Computed values

HISS run on cobalt phosphosulphide (CoPS) in Pmn21, (010)-oriented surface, film 4.4 angstroms in thickness finished: valence band maximum below the vacuum level = 5.74 eV